First-principles data

intermediate in the aqueous cleavage of the Si-O bond of Si(CH3)3-OSi(OH)3 (a cluster model of a silylated oxide or low-k film) by acetic acid, 3 further explicit waters, etchant at 1 mol/L, associative path; at this point: adduct / B3LYP-D4/C-PCM / internuclear distance of the scissile Si–O bond to the leaving group: 1.933 Å
amorphous InGaZnO4 of low density (5.53 g/cm³), Ga atom (bonded to 4 O; 3.93 Å from the defect) at an O vacancy holding one H (charge -1; as H on metal; the missing O was bonded to 1 In, 1 Ga and 1 Zn; nearest metals Ga at 1.8 Å, Zn at 1.9 Å, In at 2.6 Å, Ga at 2.8 Å and Ga at 3.4 Å) / r2SCAN meta-GGA (remark: not checked against measurements; a learned potential made the glass; metals trap two of the electrons, and in HSE06 such forms are almost never as stable as charge +1; without the cell's charged background, about 0.2 eV higher per unit of positive charge; with the core hole its sign may differ) / initial-state gallium 1s core-electron binding energy minus its mean value in the film without defects: 0.42 eV / initial-state contribution to the Ga 1s binding energy shift, referenced to the same atom with no defect present: -0.03 eV
interstitial H in amorphous In-Ga-Zn oxide (In:Ga:Zn = 2:1:2) / HSE06 (relaxed in HSE06) (remark: a learned potential made the glass; not checked against measurements; some of its traps are shallow in r2SCAN, and may ionise in a larger cell) / standard deviation σ across sites of the energy of H bound as O–H beside two trapped electrons with respect to hydridic H, both at charge -1: 0.35 eV
monoclinic hafnium oxide, substitutional iron impurity at the hafnium site (FeHf), spin magnetic moments of 6 and 5 μB in charge states +2 and +1, respectively / r2SCAN meta-GGA (remark: the same atoms are lower as another defect; the spin is unsure; one charge would lose its carrier to a band; the host also self-traps holes; from an extrapolated curve; such barriers missed their lab check, and real ones can be far lower) / classical barrier for hole capture at charge state +1 (configuration-coordinate diagram): 0.31 eV / non-radiative hole-capture barrier by Marcus theory, starting from charge state +1: 0.31 eV
gaseous PtBr2, name: platinum dibromide / ωB97M-V//ωB97X-D3(BJ) / Pt 5d character of the excess-electron orbital in the relaxed anion: 67 % / Br 4p character of the excess-electron orbital in the relaxed anion: 32 % / r_rms (added-electron orbital, anion at its optimized geometry): 1.8 Å
rutile TiO2 with 1 Al for Ti and 1 F for O in 8 formula units, lowest arrangement found, (101) film clamped to the lattice of SnO2, space group P1, the ideal rutile cell's axes / DFT (PBEsol) (remark: the same calculation in PBEsol on the r2SCAN+rVV10 structure missed its lab check; for one orientation of the dopants) / high-frequency dielectric constant along a: 5.61 / ε^∞_bb: 5.55 / optical dielectric constant along the c axis: 6.94
the reaction Al(CH3)3F* → Al(CH3)3* + F* on Mo(321) / RPBE//rev-vdW-DF2 (remark: this method puts whole depositions too far uphill; a bond is so stretched that an adsorbate may be little more than its pieces) / ΔrE for separately adsorbed species: -0.88 eV
Si at the coincidence interface of Mo(110) with Si-terminated 3C-SiC(111), interfacial solute density of one atom per 0.84 nm², 6:5 surface cells in coincidence at 19.5°, SiC side strained by 2.3% and 0.2% / RPBE (remark: not checked against measurements; an idealized interface, with no sites tried inside the SiC) / segregation energy at the most stable site, relative to a substitutional site in bulk Mo (negative = favorable segregation): -0.45 eV
GB diffusion of Zn in the Σ5 (310)[001] symmetric tilt GB of fcc Cu / DFT (PBEsol) (remark: the same calculation in r2SCAN missed its lab check) / energy change on segregation from the lowest-energy site in bulk Cu (negative if energetically favourable): -0.19 eV
entrance-channel complex of the gas-phase YCl3 + Si2H6 → Y(SiH3)Cl2 + SiH3Cl silylation, multiplicity = 1 / r²SCAN-D4//ωB97X-D3(BJ) (remark: not checked against measurements) / H_rel (298 K, separated reactants as zero): -42.6 kJ/mol
gas-phase reaction Te(OtBu)2 + NH3 → Te(NH2)(OtBu) + tBuOH / ωB97M-V//PBE0-D3(BJ) (remark: not checked against measurements; the barrier from the reactants' complex may be much higher) / single-step enthalpy barrier at 298 K from separated reactants: 89.9 kJ/mol / Gibbs free energy of activation at 298 K and 1 bar (one step, relative to separated reactants): 136 kJ/mol / Gibbs free energy of activation at 500 K and 1 bar (one step, relative to separated reactants): 167 kJ/mol / Gibbs free energy of activation at 700 K and 1 bar (one step, relative to separated reactants): 198 kJ/mol
Hf-doped ZnO (P63mc, 6.25% of Zn sites substituted, 2.6×10²¹ cm⁻³), periodic dopants in charge state q = 0, undoped lattice parameters from r2SCAN, w/o SOC / HSE06 on r²SCAN geometries (remark: not checked against measurements) / Fermi level position above the CBM (pristine host, same electron density, compensating jellium): 2.627 eV
zinc blende GaN with Si on 12.5% of the cation sites and compensating vacancies on 4.17% of the cation sites, stress-free, one quasi-random Ga40Si6N48 cell / r²SCAN+rVV10 / average effective coordination number of Ga: 3.9 / average bond length lav of Ga: 1.937 Å / average effective coordination number of Si: 3.9 / average bond length lav of Si: 1.761 Å / average effective coordination number of N: 3.7 / average bond length lav of N: 1.903 Å
Mo(HI)(NH) on β-Mo2N(001) with both Mo and N atoms in the terminating layer / rev-vdW-DF2 / shortest adsorbate-surface Mo-Mo bond length: 2.40 Å / d_min(N–Mo), adsorbate N to surface Mo: 2.14 Å / internal Mo-I bond length of the adsorbate: 2.77 Å / internal I-H bond length of the adsorbate: 1.72 Å / internal Mo-N bond length of the adsorbate: 1.93 Å / internal N-H bond length of the adsorbate: 1.02 Å
Mo atom dissolved interstitially in amorphous SiBCN with 8% H content, net charge +1, Fermi energy at midgap, cell average over ground-state sites / r2SCAN meta-GGA (remark: not checked against measurements; the glass is a bond-switching model; the guest binds to a flaw of the glass in some cells; the glass settled further in some cells) / incorporation energy with respect to bulk Mo: 1.09 eV / solution energy relative to a free molybdenum atom: -4.53 eV
gaseous Hf(iPr)3, name: triisopropylhafnium / ωB97M-V//ωB97X-D3(BJ) (remark: not checked against measurements) / electron affinity E(optimized neutral) − E(optimized anion): 0.43 eV
amorphous In-Ga-Zn oxide (In:Ga:Zn = 4:1:1), O atom (bonded to 1 In, 1 Ga and 2 Zn; 3.65 Å from the defect) at an O vacancy (charge +2; the missing O was bonded to 3 In and 1 Zn; nearest metals In at 2.3 Å, In at 2.4 Å, In at 2.4 Å, Zn at 2.7 Å and Ga at 3.6 Å) / r2SCAN meta-GGA (remark: not checked against measurements; a learned potential made the glass; includes a lasting rearrangement of the glass; without the cell's charged background, about 0.2 eV higher per unit of positive charge; with the core hole its sign may differ) / initial-state oxygen 1s core-electron binding energy minus its mean value in the film without defects: 0.17 eV / initial-state contribution to the O 1s binding energy shift, referenced to the same atom with no defect present: 0.22 eV
germanium dangling bond with three silicon neighbors near the interface between SiO2 and relaxed Si0.75Ge0.25(001), 0.5 Å into the Si0.75Ge0.25 from interface 2, total charge +1, reaction: Ge-H + H on an anion → bare Ge + H2 / HSE06 hybrid DFT (remark: one path at one site in one model; this method missed its lab check) / relative IS energy (reference: neutral dangling bond alone + H2 gas + hole at Ev of Si0.75Ge0.25): -0.07 eV / energy of the transition state measured from the separated neutral dangling bond, H2 gas molecule and hole at the top of the Si0.75Ge0.25 valence band: 0.33 eV / product-state energy referenced to the neutral dangling bond alone, gaseous H2 and a hole at the valence band edge of Si0.75Ge0.25: 0.20 eV
180° domain wall lying on (10-10) in R3c LiTaO3, X-type domain wall, biaxial strain -1% (⊥ c) / LDA on r²SCAN+rVV10 geometries (remark: not checked against measurements; the cell's two walls differ) / DW energy: 83.6 mJ/m² / ΔE‡ for a one-step displacement of the whole domain wall, per wall area: 19.7 mJ/m²
the reaction Al(C2H5)3I* → Al(C2H5)3* + I* on Al-terminated θ-CuAl2(001) / harmonic transition-state theory on r²SCAN+rVV10//rev-vdW-DF2 (remark: the same calculation in rev-vdW-DF2 missed its lab check on barriers; only an estimate, as no saddle converged) / log10(kf/s⁻¹) at 200 °C: 6.7 / log10(kf/s⁻¹) at 300 °C: 7.8 / log10(kf/s⁻¹) at 400 °C: 8.5 / 300 °C reverse rate constant per site at unit coverages, log10(k/s⁻¹): 5.2
zinc-blende gallium arsenide, arsenic vacancy (VAs), charge +2, spin 1/2, about C3v symmetry, nucleus: Ga with 4 As at 2.45 to 2.46 Å, 7.83 Å from the atom with the most spin, mean of 6 alike / PBEsol on HSE06 geometries (remark: this charge is never the stable one) / net unpaired spin inside the atomic Voronoi polyhedron: 0.002 electrons
interstitial B in the subsurface of Al/Ni-terminated NiAl(110), B in its lowest-energy position at depths up to 2.15 Å, 1.4 atoms nm⁻² / rev-vdW-DF2 (remark: this method missed its lab check on pure metals) / boron absorption energy (gas reference: BH3 minus 3/2 H2, negative for exothermic uptake): 0.29 eV / energy relative to the adsorbed state B*: 0.64 eV
gaseous Ru(CO)5⁻, doublet, anion of: pentacarbonylruthenium / ωB97X-D3(BJ) / shortest center-to-ligand Ru-C distance: 1.900 Å / max. central atom-ligand distance d(Ru-C): 2.201 Å / min ∠C-Ru-C: 84 deg / maximum bond angle θ(C-Ru-C): 179 deg
CH2CHCH adsorbed on Si-terminated NiSi2(111) / r²SCAN+rVV10//rev-vdW-DF2 (remark: the same calculation in rev-vdW-DF2 missed its lab check) / formation energy referenced to gas-phase CH4 and H2: 2.93 eV